DFT results

| crystal | space group | system | theory | remark | result |
|---|---|---|---|---|---|
| orthorhombic In3PAs2 | C222 | - | DFT-HSE06 | doubtful: it includes the strain energy of another functional's geometry | energy relative to the C2221 ordering 1.162 meV/atom |
| PdTeSe | C2/m | -0.75% uniaxial strain along [010] | DFT-PBE | - | atomic volume 22.7 Å³ per atom |